Calculated properties

An In atom (bonded to 6 O; 2.64 Å from the defect) at interstitial H (charge -1; as a hydroxyl; nearest metals In at 2.6 Å, In at 2.6 Å, In at 2.6 Å, Ga at 2.7 Å and Zn at 2.9 Å) in amorphous In-Ga-Zn-O (In:Ga:Zn = 5:1:6) was studied in LAK on r2SCAN geometries (remark: such values missed their lab check, which had only other elements; a learned potential made the glass; it may ionize in a larger cell; metals trap two of the electrons, and in HSE06 such forms are almost never as stable as charge +1; includes a lasting rearrangement of the glass), where its ¹¹⁵In quadrupolar coupling constant C_Q equals -322 MHz.